Computed values

crystal, system, functional, remark, result
alpha-GaN, "vacancy–Li defect pair (v_N–Li_Ga), N↑ − N↓ equivalent to 0 μB at q = +1 and 1 μB at q = 0", HISS, "one charge is never the lowest (negative U); from an extrapolated curve; such barriers missed their lab check, and real ones can be far lower", "classical electron-capture energy barrier from the crossing of the configuration-coordinate curves, initial charge +1 0.30 eV"
"a-Si₃N₄ (4.3 NH₂/nm², 4.3 NH/nm²) vs. a-SiO₂ (4.1 OH/nm²)", "initial uptake of dicarbonyl(cyclopentadienyl)(ethyl)ruthenium with no inhibitor, precursor gas at 10 Pa", transition-state theory on HSE06-D3(BJ)//r2SCAN+rVV10 (no better than guessing on published processes), "r2SCAN+rVV10 missed its lab check on sticking probabilities; first steps on ideal surfaces, not a film's selectivity; one patch of a glass that a learned potential made; the limits are for a further step that takes 1 s or no time; the slab has a lower form; this approach missed its lab check on selectivity; uptake on SiO2 is rough", "lower bound on log10 of the Si₃N₄:SiO₂ uptake-rate ratio at 350 °C -6.4; upper estimate of the log10 relative uptake rate, Si₃N₄ versus SiO₂, at 350 °C -3.9"
monoclinic (P21/c) HfO2 with Al on 6.25% of the cation sites and compensating vacancies on 1.56% of the O sites, "clamped to the polar phase's (111) plane at +3% biaxial strain, in its own lowest orientation, one quasi-random Hf30Al2O63 cell", HSE06 on r2SCAN+rVV10 geometries, not checked against measurements, calculated bandgap energy (counting any defect levels) 5.65 eV
4H-CSi, "substitutional Ni on the Si site (Ni_Si), at a hexagonal (h) Si lattice site, total spin moment 1 μB in the +1 charge state and 2 μB in the 0 charge state", hybrid DFT (HSE06), "such barriers missed their lab check, and real ones can be far lower", "Marcus hole-capture barrier, q = 0 0.01 eV"
"NH/TiN(100), N/Ti-terminated surface", 1.07 nm² surface supercell, optB88-vdW//rev-vdW-DF2, not checked against measurements; the surface itself rearranges, "average formation energy per adsorbate with respect to NH₃ and H₂ gases, 8.4 adsorbates/nm² 0.78 eV; average formation energy per adsorbate with respect to NH₃ and H₂ gases, 9.3 adsorbates/nm² 0.82 eV"
zinc blende Si₀.₅Ge₀.₅, "H–vacancy defect pair (Hᵢ–v_Si), an ordered alloy, charge -2, spin 1/2, about Cs symmetry, nucleus: Si with 4 Ge at 2.40 to 2.42 Å, 6.3 Å from the atom with the most spin, mean of 2 alike", r2SCAN on HSE06 geometries, the isotropic part lacks core polarization, isotropic hyperfine constant a(²⁹Si) -14.4 MHz; silicon-29 dipolar hyperfine coupling constant (A∥ − A_iso)/2 -2.36 MHz
SiH₃SiH₂SiH₂ adsorbed on the CH₂CHCH₂-precovered Si-terminated CoSi₂(111) surface (6.3 CH₂CHCH₂/nm²), 1.12 nm² surface supercell, r2SCAN+rVV10//rev-vdW-DF2, "the same calculation in rev-vdW-DF2 missed its lab check on clean surfaces; the surface itself rearranges; the layer rearranges into a higher form than its reference, and a lower one may exist; an adsorbed state may be short-lived; a pose with a barely broken bond is lower; the search may have missed a lower arrangement of the layer", "E_ads − E_ads(clean surface), positive if weaker 2.05 eV"
aqueous oxidation of the Si-H bond of Si(BH3⁻)(SiH3)(OH)-H (a cluster model of silicon with boron) by peracetic acid, "single-step oxidation in 1 M etchant, 3 extra water molecules treated explicitly", ωB97M-V/C-PCM//B3LYP-D4, "this method missed its lab check; the change with temperature is unreliable; B3LYP-D4 and ωB97M-V disagree, so the saddle may be misplaced", log10 of the reaction rate per bond in 1/s from the Eyring equation at 80 °C with 1 M etchant -4.4